formula, symmetry, functional, DOS within ~0.4 eV of EF [states/eV per atom], spin polarization near EF [%], maximum local spin moment [Bohr magnetons], measured
LaMnO3, Pnma, PBEsol, 0.227, 1.03, 3.125, "ordered moment 3.7 μB (orthorhombic, for Mn, 4.2 K)"